Simulation summary

## orthorhombic La4CdNiO4 (space group Cmmm)
r2SCAN results
atomic volume: 21.8 A^3/atom

## tetragonal RhNiHg2 (space group P4/mmm)
HSE06 results
atomic volume: 16.0 A^3/atom

## orthorhombic Sc4As3S (space group Cmmm), +1% (001) biaxial strain
PET-MAD-S 1.6 (machine-learned potential) results
atomic volume: 20.1 A^3/atom

## rhombohedral Hg2Cd3S4Se (space group R3m)
r2SCAN results
atomic volume: 26.3 A^3/atom

## trigonal Pd2AuSn2 (space group P-3m1)
HISS+SOC results
atomic volume: 19.4 A^3/atom

## Mg3Te2S (space group Cc)
vdW-DF-cx results
atomic volume: 30.2 A^3/atom

## Ga2Al5P4Bi3 (space group R3m)
PET-OMat-S (machine-learned potential) results
atomic volume: 25.7 A^3/atom

## tetragonal AgCuMgSnTe4 (space group I-4), ε_[001] = +1%, uniaxial
PBEsol results
atomic volume: 31.0 A^3/atom

## cubic ScCu2Zn (space group Fm-3m)
PET-OMAD-S (machine-learned potential) results
atomic volume: 14.1 A^3/atom

## Zn5Se3Te2 (space group C2/m)
PET-OMAD-S (machine-learned potential) results
atomic volume: 20.2 A^3/atom

## rhombohedral TiSiC2 (space group R3m), pressurized to 4.5 GPa
r²SCAN-L results
atomic volume: 11.4 A^3/atom

## orthorhombic Ti3Ta2NbW3Al3 (space group Cmm2)
PBEsol results
atomic volume: 16.1 A^3/atom

## orthorhombic RbZnI3 (space group Cmc21)
PBEsol results
atomic volume: 42.0 A^3/atom

## tetragonal manganese aluminum (space group P4/mmm), pressurized to 5 GPa
BEEF-vdW results
atomic volume: 12.4 A^3/atom

## TiPtAg (space group I4mm)
PBEsol results
atomic volume: 15.8 A^3/atom

## 2H-tin disulfide (space group P-3m1), +0.8% (10-10) biaxial strain
HSE06+D3 results
atomic volume: 23.7 A^3/atom

## CdPbS2 (space group P4/mmm)
PBEsol results
atomic volume: 22.7 A^3/atom

## NbWSSe3 (space group P3m1)
optB88-vdW results
atomic volume: 21.1 A^3/atom

## orthorhombic Ba3Sr4O7 (space group Immm)
r²SCAN+D4 results
atomic volume: 18.8 A^3/atom

## tetragonal TaNb6VSe4 (space group I4mm)
rVV10 results
atomic volume: 19.5 A^3/atom

## YBr3 (space group R-3)
r²SCAN+D3(BJ) results
atomic volume: 34.7 A^3/atom

## Sb2OSeS (space group P1)
r²SCAN+D3(BJ) results
remark: doubtful: the cells may differ in a second way, such as a distortion that only some of them made, so their differences needn't come from the stated change
atomic volume: 23.0 A^3/atom

## tetragonal Cs2RbTlCl4 (space group I4/mmm), ε_[001] = +1%, uniaxial
PBEsol+D3(BJ) results
atomic volume: 36.0 A^3/atom

## tetragonal TaAsO5 (space group P4/nmm)
SevenNet-0 (machine-learned potential) results
atomic volume: 13.3 A^3/atom